First-principles data

formula & space group & functional & D$_{calc}$ [g/cm^3] \\
\hline
Ba$_{2}$GaLaSe$_{4}$Te & Ima2 & SCAN & 5.57 \\